DFT results

a-InGaZnO4 (low density, 5.53 g/cc), Ga atom (bonded to 4 O; 3.41 Å from the defect) at interstitial H (charge -1; as a hydroxyl; nearest metals In at 2.6 Å, Ga at 2.6 Å, Ga at 3.1 Å, In at 3.3 Å and Ga at 3.4 Å) / r2SCAN (remark: not checked against measurements; a learned potential made the glass; metals trap two of the electrons, and in HSE06 such forms are almost never as stable as charge +1; without the cell's charged background, about 0.2 eV higher per unit of positive charge; with the core hole its sign may differ) / ΔEB(Ga 1s, initial state) with respect to the pristine-film Ga average: 0.55 eV / initial-state ΔBE(Ga 1s) vs. the same atom without the defect: 0.22 eV